Simulation summary

## an O vacancy with added NH near the interface of amorphous Al2O3 on β-Ga2O3(-201), 1.1 Å into the β-Ga2O3 from interface 1
HSE06 results
remark: one site in one model; a metastable level; the passivant doesn't stay bonded at the defect; includes a wider rearrangement of the stack; this method missed its lab check
ε(+2/+1) above the β-Ga$_2$O$_3$ valence band maximum: 2.22 eV
ε(+1/0) above the β-Ga$_2$O$_3$ valence band maximum: 1.07 eV